formula	symmetry	system	functional	remark	result
rhombohedral HgBeS₂	R3m, No. 160	-	HSE12	-	calculated smallest direct gap 2.217 eV
orthorhombic AgAu (001)	Imma, No. 74	12.1 Å thick layer	EAM (force field)	-	surface energy per unit area 1.04 J m-2
tetragonal Ga₅InAs₆	P4̄m2, No. 115	Si substituting for Ga (site 3 of 3), sublattice concentration 1/20	DFT (LDA)	doubtful: it includes the strain energy of another functional's geometry	ΔE_sub 1.20 eV
tetragonal AgIrSc₂	P4/mmm, No. 123	Pt substituting for Ag, sublattice concentration 1/8	DFT-PBEsol	-	mean density of states in a window of roughly ±0.4 eV centred on EF 0.595 states/eV per atom
tetragonal TiYGe	I4/mmm, No. 139	-	r2SCAN+rVV10	-	total magnetic moment per atom 0.60 Bohr magnetons per atom
MgNiSi	P4/nmm	(100) surface, 9.6 Å film	MVS	-	work function 4.38 eV
CoAu2Zn5	I4/mmm	(100) surface, 9.8 Å film	DFT-r2SCAN	-	⟨dNN⟩ 2.531 Å; slab thickness between the outermost nuclei 8.350 Å; shortest interatomic distance d_min 2.387 Å
tetragonal ZnNiYSi₂ (100)	I4̄m2, No. 119	3.9 Å thick layer	DFT-r2SCAN	-	surface energy per unit area 1.59 J m-2
tetragonal Sn₄Au₅ (001)	I4/m, No. 87	8.1 Å thick layer	WC	-	work function 4.41 eV
CaMg4Au2	P42/mnm	(001) surface, 11.1 Å film	r2SCAN+SOC	doubtful: it includes the strain energy of another functional's geometry	surface energy per unit area 0.94 J m-2
rhombohedral Nb₈Na₃K₃P₅O₃₅	R32, No. 155	-	DFT-r2SCAN	-	E_f -2.73 eV per atom
TiPtSi2	Pmn21	Ga substituting for Si (next to 4 Pt, 3 Si and 3 Ti), 1 in 16	DFT-HSE06	-	mean density of states in a window of roughly ±0.4 eV centred on EF 0.321 states/eV per atom
Ru3Rh2CoAl6	Immm	(001) surface, 6.3 Å film	r2SCAN+rVV10	-	work function 4.82 eV
triclinic CrCaP₂O₇	P1̄, No. 2	neutral O vacancy defect (site 2 of 7), cell size N_atoms = 44	DFT (LDA)	not the ground state	net magnetic moment of the simulation cell (spin only) 16 μB; largest on-site spin moment 3.982 μB
ZnTi₂Ge₃	-	slab model of the (110) surface, ~8 Å thick, indexed on the ordered crystal's axes, outermost Ti replaced by Hf	HISS	-	mean density of states in a window of roughly ±0.2 eV centred on EF 0.286 states/eV per atom
trigonal Al₂WTa₅C₄	P3̄m1, No. 164	neutral B interstitial, pure-element reservoirs, 48-atom supercell	N12	doubtful: it includes the strain energy of another functional's geometry	formation energy 2.00 eV